Computed values

compound; symmetry; functional; result
Cs2SiTeSeS; C2/m, monoclinic; r2SCAN+rVV10; "Si-site V_zz -2.76 ×10²¹ V/m²; EFG asymmetry (Si) 0.86; Te-site V_zz 53.3 ×10²¹ V/m²; EFG asymmetry (Te) 0.05; Se-site V_zz 29.1 ×10²¹ V/m²; EFG asymmetry (Se) 0.19"
ZnSb2O6; P-31m; r2SCAN; "Zn-site V_zz 0.22 ×10²¹ V/m²; EFG asymmetry (Zn) 0.00; abs(C_Q) for Zn 0.636 MHz; highest NQR transition frequency for Zn 0.191 MHz; Sb-site V_zz 6.28 ×10²¹ V/m²; EFG asymmetry (Sb) 0.00"
VCr2Si6; C222; r2SCAN; "V-site V_zz -2.45 ×10²¹ V/m²; EFG asymmetry (V) 0.45; abs(C_Q) for V 3.08 MHz; highest NQR transition frequency for V 0.646 MHz; Cr-site V_zz -2.41 ×10²¹ V/m²; EFG asymmetry (Cr) 0.10"
Na2RhF5; Cmcm; r2SCAN; "Na-site V_zz 0.58 ×10²¹ V/m²; EFG asymmetry (Na) 0.18; abs(C_Q) for Na 1.46 MHz; highest NQR transition frequency for Na 0.733 MHz; Rh-site V_zz 10.2 ×10²¹ V/m²; EFG asymmetry (Rh) 0.23"
LiAcZr2N4; Cmcm, orthorhombic; r2SCAN; "Li-site V_zz 0.065 ×10²¹ V/m²; EFG asymmetry (Li) 0.99; abs(C_Q) for Li 0.063 MHz; highest NQR transition frequency for Li 0.036 MHz; Ac-site V_zz -22.1 ×10²¹ V/m²; EFG asymmetry (Ac) 0.46"
Y2Rh5B2Sb; P4/mbm; r2SCAN; "Y-site V_zz -5.94 ×10²¹ V/m²; EFG asymmetry (Y) 0.58; B-site V_zz -0.49 ×10²¹ V/m²; EFG asymmetry (B) 0.36; abs(C_Q) for B 0.481 MHz; highest NQR transition frequency for B 0.245 MHz"
Ca2MgCu4Si3; P-4m2, tetragonal; r2SCAN; "Ca-site V_zz 1.35 ×10²¹ V/m²; EFG asymmetry (Ca) 0.24; abs(C_Q) for Ca 1.34 MHz; highest NQR transition frequency for Ca 0.285 MHz; Mg-site V_zz 0.94 ×10²¹ V/m²; EFG asymmetry (Mg) 0.00"
SrPbGeO5; C2/c; r2SCAN; "Sr-site V_zz 11.1 ×10²¹ V/m²; EFG asymmetry (Sr) 0.51; abs(C_Q) for Sr 82.1 MHz; highest NQR transition frequency for Sr 13.4 MHz; Pb-site V_zz -35.5 ×10²¹ V/m²; EFG asymmetry (Pb) 0.14"
Mg8PbBi6; R-3, rhombohedral; r2SCAN+rVV10; "Pb-site V_zz 0.32 ×10²¹ V/m²; EFG asymmetry (Pb) 0.00; Bi-site V_zz -10.6 ×10²¹ V/m²; EFG asymmetry (Bi) 0.78; abs(C_Q) for Bi 108 MHz; highest NQR transition frequency for Bi 17.1 MHz"
Ba2Ir2Ga2B; C2/m; r2SCAN; "Ba-site V_zz -5.91 ×10²¹ V/m²; EFG asymmetry (Ba) 0.01; abs(C_Q) for Ba 33.7 MHz; highest NQR transition frequency for Ba 16.9 MHz; Ga-site V_zz 9.13 ×10²¹ V/m²; EFG asymmetry (Ga) 0.89"
C19H18N2O; Cc, monoclinic; r2SCAN+rVV10; "O-site V_zz -14.1 ×10²¹ V/m²; EFG asymmetry (O) 0.50; abs(C_Q) for O 8.76 MHz; highest NQR transition frequency for O 2.52 MHz"
V3C; Pnma; r2SCAN; "C-site V_zz -0.70 ×10²¹ V/m²; EFG asymmetry (C) 0.31"
Rb4Pt2AsP; Amm2; r2SCAN+rVV10; "As-site V_zz 2.31 ×10²¹ V/m²; EFG asymmetry (As) 0.06; abs(C_Q) for As 17.4 MHz; highest NQR transition frequency for As 8.69 MHz; P-site V_zz 4.80 ×10²¹ V/m²; EFG asymmetry (P) 0.30"
Ba3Sr2Al5Sn; P-6m2, hexagonal; r2SCAN; "Sr-site V_zz 1.27 ×10²¹ V/m²; EFG asymmetry (Sr) 0.00; abs(C_Q) for Sr 9.39 MHz; highest NQR transition frequency for Sr 1.56 MHz; Sn-site V_zz 8.59 ×10²¹ V/m²; EFG asymmetry (Sn) 0.00"
CsTlPaCl6; P-31c, trigonal; r2SCAN+rVV10; "Cs-site V_zz 3.43 ×10²¹ V/m²; EFG asymmetry (Cs) 0.00; abs(C_Q) for Cs 0.284 MHz; highest NQR transition frequency for Cs 0.061 MHz; Tl-site V_zz 10.2 ×10²¹ V/m²; EFG asymmetry (Tl) 0.00"
Co3PdAl4; P4/mmm, tetragonal; r2SCAN; "Pd-site V_zz 1.41 ×10²¹ V/m²; EFG asymmetry (Pd) 0.82; abs(C_Q) for Pd 22.6 MHz; highest NQR transition frequency for Pd 6.14 MHz"
Zr3Ag2Al7; R-3m; r2SCAN; "Ag-site V_zz -0.88 ×10²¹ V/m²; EFG asymmetry (Ag) 0.00"
Sr2Cu2NpS5; C2/m, monoclinic; r2SCAN; "Sr-site V_zz 4.24 ×10²¹ V/m²; EFG asymmetry (Sr) 0.07; abs(C_Q) for Sr 31.3 MHz; highest NQR transition frequency for Sr 5.21 MHz; Cu-site V_zz 1.99 ×10²¹ V/m²; EFG asymmetry (Cu) 0.00"
Sr2PbSnSe4; P2/m, monoclinic; r2SCAN+rVV10; "Pb-site V_zz 0.61 ×10²¹ V/m²; EFG asymmetry (Pb) 0.13; Sn-site V_zz 0.41 ×10²¹ V/m²; EFG asymmetry (Sn) 0.13"
Sc3BBi; Cmmm, orthorhombic; r2SCAN; "B-site V_zz -0.07 ×10²¹ V/m²; EFG asymmetry (B) 0.27; abs(C_Q) for B 0.070 MHz; highest NQR transition frequency for B 0.035 MHz; Bi-site V_zz 3.86 ×10²¹ V/m²; EFG asymmetry (Bi) 0.49"
La2RhPd3As4; P-4m2, tetragonal; r2SCAN; "La-site V_zz 1.30 ×10²¹ V/m²; EFG asymmetry (La) 0.79; abs(C_Q) for La 6.48 MHz; highest NQR transition frequency for La 1.30 MHz; Rh-site V_zz -1.63 ×10²¹ V/m²; EFG asymmetry (Rh) 0.00"
Sr2FeAuO6; C2/m, monoclinic; r2SCAN+U; "Sr-site V_zz -3.17 ×10²¹ V/m²; EFG asymmetry (Sr) 0.54; abs(C_Q) for Sr 23.4 MHz; highest NQR transition frequency for Sr 3.80 MHz; Fe-site V_zz -0.73 ×10²¹ V/m²; EFG asymmetry (Fe) 0.49"
La2Au3Ga2; Cmcm, orthorhombic; r2SCAN; "Ga-site V_zz 5.87 ×10²¹ V/m²; EFG asymmetry (Ga) 0.27; abs(C_Q) for Ga 24.3 MHz; highest NQR transition frequency for Ga 12.3 MHz"
CaCoGa6; P4/mmm, tetragonal; r2SCAN; "Ca-site V_zz 2.21 ×10²¹ V/m²; EFG asymmetry (Ca) 0.00; abs(C_Q) for Ca 2.18 MHz; highest NQR transition frequency for Ca 0.467 MHz; Co-site V_zz -0.37 ×10²¹ V/m²; EFG asymmetry (Co) 0.00"
LaTiSbO6; P-31c, trigonal; r2SCAN; "O-site V_zz 6.01 ×10²¹ V/m²; EFG asymmetry (O) 0.36; abs(C_Q) for O 3.72 MHz; highest NQR transition frequency for O 1.09 MHz"
RbLaSeS; R3m; r2SCAN+rVV10; "Rb-site V_zz -4.10 ×10²¹ V/m²; EFG asymmetry (Rb) 0.00; abs(C_Q) for Rb 13.2 MHz; highest NQR transition frequency for Rb 6.62 MHz; La-site V_zz 5.51 ×10²¹ V/m²; EFG asymmetry (La) 0.00"
C8H12CuN4O6V2; P21/c, monoclinic; r2SCAN+rVV10; "Cu-site V_zz -6.50 ×10²¹ V/m²; EFG asymmetry (Cu) 0.53; abs(C_Q) for Cu 34.6 MHz; highest NQR transition frequency for Cu 18.1 MHz; V-site V_zz -3.68 ×10²¹ V/m²; EFG asymmetry (V) 0.25"
RaLuAgS3; C2/m, monoclinic; r2SCAN; "Ag-site V_zz -5.24 ×10²¹ V/m²; EFG asymmetry (Ag) 0.40; Ra-site V_zz -14.2 ×10²¹ V/m²; EFG asymmetry (Ra) 0.04; Lu-site V_zz -7.03 ×10²¹ V/m²; EFG asymmetry (Lu) 0.66"
TlAgHg2Cl8; P-1; r2SCAN+rVV10; "Tl-site V_zz 35.6 ×10²¹ V/m²; EFG asymmetry (Tl) 0.17; Ag-site V_zz -4.40 ×10²¹ V/m²; EFG asymmetry (Ag) 0.87"
Nd2AlGe6; C2/m, monoclinic; r2SCAN; "Al-site V_zz -1.22 ×10²¹ V/m²; EFG asymmetry (Al) 0.80; abs(C_Q) for Al 4.33 MHz; highest NQR transition frequency for Al 1.18 MHz"
GdIrSi; Pnma, orthorhombic; r2SCAN; "Gd-site V_zz 6.88 ×10²¹ V/m²; EFG asymmetry (Gd) 0.89; abs(C_Q) for Gd 211 MHz; highest NQR transition frequency for Gd 119 MHz; Si-site V_zz 1.93 ×10²¹ V/m²; EFG asymmetry (Si) 0.47"
Rb6BaBr8; Fm-3m, cubic; r2SCAN+rVV10; "Rb-site V_zz 0.78 ×10²¹ V/m²; EFG asymmetry (Rb) 0.69; abs(C_Q) for Rb 2.51 MHz; highest NQR transition frequency for Rb 1.35 MHz; Ba-site V_zz 0.00 ×10²¹ V/m²"